Computed values

| Crystal | Symmetry | Method | Average on-site IFC (Mg) [N/m] | Average on-site IFC (Hg) [N/m] | Average on-site IFC (Se) [N/m] |
|---|---|---|---|---|---|
| MgHgSe2 | Pmn21, orthorhombic | r2SCAN+rVV10 | 97 | 69 | 112 |